## Co1 Ni1 Ru2 Si4 (#65), +1.5% biaxial strain in the (010) plane
DFT-PBEsol results
remark: doubtful: the average over energy may be far from the value at the Fermi level itself, and can even change the other way
DOS near E_F (about ±0.2 eV): 0.666 states/eV per atom

## TaRh3Co3Al (Amm2)
TM results
DOS near E_F (about ±0.2 eV): 0.857 states/eV per atom

## Ge3 Ta1 Ti1 V1 (#44)
WC results
DOS near E_F (about ±0.2 eV): 0.823 states/eV per atom

## bismuth telluride (Bi2Te3) (#12)
DFT (LDA) results
DOS near E_F (about ±0.2 eV): 0.077 states/eV per atom

## Au2 Ca2 Ga1 Sn3 (#8), at 0.5 GPa
HSE12s results
DOS near E_F (about ±0.2 eV): 0.295 states/eV per atom

## Al2 Ni1 Pt1 (#123), +1.5% shear strain between [100] and [001]
DFT-PBEsol results
DOS near E_F (about ±0.2 eV): 0.415 states/eV per atom
mean carrier speed at the Fermi energy: 6.587 10⁵ m/s
energy difference ΔE with respect to the unstrained lattice: 1.002 meV/atom
τ_shear: 1.646 GPa

## Bi1 Cu6 In2 Sb1 (#187)
OFR2 results
remark: doubtful: the k-mesh, or the interpolation on it, may be too coarse
DOS near E_F (about ±0.2 eV): 0.425 states/eV per atom

## Al1 C1 Co1 Fe2 (#123), at 6 GPa
DFT-HSE06 results
DOS near E_F (about ±0.2 eV): 0.235 states/eV per atom
spin polarization near E_F: -26.60 %
highest spin magnetic moment among all atomic sites: 2.329 μ_B

## Lu1 Mn2 Sn2 (#139), -4.5% biaxial strain in the (100) plane
HISS results
remark: not the ground state
DOS near E_F (about ±0.2 eV): 0.469 states/eV per atom
highest spin magnetic moment among all atomic sites: 4.439 μ_B
energy difference ΔE with respect to the unstrained lattice: 32.59 meV/atom
average in-plane stress (σ_xx + σ_yy)/2 (tensile > 0): -5.305 GPa

## Ge1 Rh5 (#12), +1.5% biaxial strain in the (001) plane
DFT-PBEsol results
DOS near E_F (about ±0.2 eV): 1.206 states/eV per atom
energy difference ΔE with respect to the unstrained lattice: 8.677 meV/atom
average in-plane stress (σ_xx + σ_yy)/2 (tensile > 0): 6.720 GPa

## As3 Bi1 Ga1 In3 (#123)
DFT-HSE06 results
DOS near E_F (about ±0.2 eV): 0.425 states/eV per atom

## Ba2 Cu1 Pt1 (#160)
DFT-PBEsol results
DOS near E_F (about ±0.2 eV): 0.908 states/eV per atom
mean carrier speed at the Fermi energy: 3.036 10⁵ m/s
shear modulus (VRH average): 7.41 GPa
aggregate Young's modulus Y (VRH): 19.77 GPa
single-crystal elastic constant C11: 54.72 GPa
single-crystal elastic constant C12: 25.63 GPa

## Ag2 Ni5 Zr1 (#139)
LDA (VWN) results
DOS near E_F (about ±0.2 eV): 0.588 states/eV per atom

## Ni7 Re1 (#187)
DFT-HSE06 results
DOS near E_F (about ±0.2 eV): 0.469 states/eV per atom

## Al2 Au3 La1 (#191)
HSE12s results
DOS near E_F (about ±0.2 eV): 0.376 states/eV per atom

## Al3 N4 Ti1 (#221), on the lattice of Al3InN4
DFT-PBEsol results
DOS near E_F (about ±0.2 eV): 0.206 states/eV per atom
spin polarization near E_F: 6.09 %
highest spin magnetic moment among all atomic sites: 0.147 μ_B

## Hg2 S1 Se2 Zn1 (#156), at 1.5 GPa
HSE12s results
DOS near E_F (about ±0.2 eV): 0.278 states/eV per atom

## Fe1 Mn2 Ni4 Pt1 (#47)
DFT-r2SCAN results
remark: not the ground state
DOS near E_F (about ±0.2 eV): 0.425 states/eV per atom
spin polarization near E_F: -25.65 %
shear modulus (VRH average): 83.63 GPa
aggregate Young's modulus Y (VRH): 218.1 GPa
highest spin magnetic moment among all atomic sites: 3.763 μ_B
VRH Poisson's ratio: 0.304

## As1 Bi2 P1 Sc4 (#10), -3% biaxial strain in the (010) plane, other dimensions held
OFR2 results
DOS near E_F (about ±0.2 eV): 0.227 states/eV per atom
energy difference ΔE with respect to the unstrained lattice: 26.81 meV/atom
average in-plane stress (σ_xx + σ_yy)/2 (tensile > 0): -6.700 GPa

## CoPd4Zn (P4/mmm), at 12 GPa
DFT-PBEsol results
DOS near E_F (about ±0.2 eV): 0.726 states/eV per atom
spin polarization near E_F: -51.21 %
highest spin magnetic moment among all atomic sites: 1.979 μ_B
E_MAE (easy axis > 0): -0.060 meV/atom
K_u: -0.741 MJ/m³
orbital magnetic moment μ_L of the most magnetic species: 0.094 μ_B

## In4SSe3Te2 (R3m), on the lattice of Sb4SSe3Te2
rev-vdW-DF2 results
DOS near E_F (about ±0.2 eV): 0.258 states/eV per atom

## Co2 Ga2 Y1 (#139)
DFT-PBEsol results
DOS near E_F (about ±0.2 eV): 0.607 states/eV per atom

## CrSi (P21/c), -2% uniaxial strain along [100]
DFT-PBEsol results
DOS near E_F (about ±0.2 eV): 0.651 states/eV per atom
energy difference ΔE with respect to the unstrained lattice: 5.673 meV/atom
uniaxial stress (tension positive): -7.882 GPa

## Ti2 V6 Zr1 (#12), at 15 GPa
optPBE-vdW results
DOS near E_F (about ±0.2 eV): 1.499 states/eV per atom